compound & symmetry & functional & result & experiment \\
\hline
orthorhombic PbCO$_3$ & No. 59 & r²SCAN+rVV10 & calculated band gap 3.7 eV & PbCO3 (Pnma): band gap 4.4 eV \\
tetragonal Al$_2$Cu$_3$Co & No. 99 & PBEsol & density 7.064 g/cm³; mean distance to the nearest neighbour 2.464 Å; lattice constant a 2.916 Å; lattice constant c 8.395 Å; mean distance from the Cu site to its 8 nearest neighbours 2.505 Å & - \\